PBE run on MgZnO2 (space group Cm) finished: calculated electronic band gap = 1.99 eV; vs measured: Mg0.5Zn0.5O (alloy): band gap 4.5 eV (film, metastable solid solution)